Simulation summary

r2SCAN+rVV10 gives Rb3AgNp2S6 in C2/m a m_e*[010] of 7.0 m0 and an effective electron mass in the a direction of 14 m0. r2SCAN+rVV10 gives C12H12NaO12Y in C2221 a m_e* along c of 1.9 m0 and an effective electron mass in the a direction of 3.2 m0. r2SCAN gives RbTl3(SeO4)2 in P-3m1 an in-plane (ab) electron effective mass of 0.56 m0 and a m_e* along c of 0.40 m0. r2SCAN+rVV10 predicts that PSe in P21/c has a m_e*[010] of 0.70 m0, an electron effective mass at 11° from the normal to the ab plane of 2.4 m0 and an electron effective mass along a direction 11° from [100] of 3.0 m0.